Simulation summary

niobium nickel antimonide NbNiSb (#62) by r²SCAN => interband ε2 at 3 eV 17, interband ε2 at 5 eV 10
Ti₅Ir₃ intermetallic (#123), 193Ir Mössbauer spectroscopy by r²SCAN => site-averaged isomer shift δIS (rel. to Ir metal) 1.37 mm/s
barium iron arsenide (#139) by r²SCAN => Vzz at the As nucleus -0.83 ×10²¹ V/m², EFG asymmetry parameter η at the As site 0.76, modulus of the arsenic nuclear quadrupole coupling e²Qq/h 6.22 MHz, As NQR frequency ν_NQR (highest line) 3.39 MHz
thulium osmium boride Tm₂OsB₆ (#55) by r²SCAN => mean Bader charge on thulium atoms 1.69 e, mean Bader charge on osmium atoms -0.15 e, mean Bader charge on boron atoms -0.54 e
PdGa₂Al intermetallic (#63) by r²SCAN => ωp 5.81 eV, rms electron group velocity at EF 9.75 ×10⁵ m/s, bulk resistivity × electron mean free path 14.7 ×10⁻¹⁶ Ω m², plasma frequency along the direction where it is lowest 5.16 eV, largest principal value of ωp 6.65 eV, ρ0λ along the best axis 11.2 ×10⁻¹⁶ Ω m²
Nb₂VSe₂S₄ (#156) by r2SCAN+rVV10 => calculated density 4.68 g/cc
Pd5GaAl2 (Pbam) by r²SCAN => number of electrons in occupied 4d states per Pd atom 9.3, DOS-weighted average of E − EF over occupied Pd 4d states -3.68 eV, number of electrons in occupied 4s states per Ga atom 1.1, DOS-weighted average of E − EF over occupied Ga 4s states -7.71 eV, number of electrons in occupied 4p states per Ga atom 2.2, DOS-weighted average of E − EF over occupied Ga 4p states -4.17 eV
MgCrRh2 (P4/mmm) by r²SCAN => compression modulus 155 GPa
scandium zirconium antimonide ScZrSb (#139) by r²SCAN => ωp 3.47 eV, rms electron group velocity at EF 3.12 ×10⁵ m/s, bulk resistivity × electron mean free path 14.3 ×10⁻¹⁶ Ω m², plasma frequency along the direction where it is lowest 2.49 eV, largest principal value of ωp 3.86 eV, ρ0λ along the best axis 11.6 ×10⁻¹⁶ Ω m²
Sr2Ca3Si4 (P21/c) by r²SCAN => number of electrons in occupied 3p states per Si atom 3.8, DOS-weighted average of E − EF over occupied Si 3p states -1.62 eV
ScAgGa₂ intermetallic (#123) by r²SCAN => C_abs/V of a small sphere in water (400–700 nm) 16 μm²/μm³, C_abs/V of a small sphere in water (700–1350 nm) 5.7 μm²/μm³
strontium titanium tantalum oxide Sr₂TiTaO₆ (#2) by r2SCAN+U => number of electrons in occupied 3d states per Ti atom 2.1, barycentre of the filled part of the Ti 3d band referenced to the valence band edge Ev -3.72 eV, number of electrons in occupied 5d states per Ta atom 2.4, barycentre of the filled part of the Ta 5d band referenced to the valence band edge Ev -6.42 eV, number of electrons in occupied 2p states per O atom 5.1, barycentre of the filled part of the O 2p band referenced to the valence band edge Ev -4.95 eV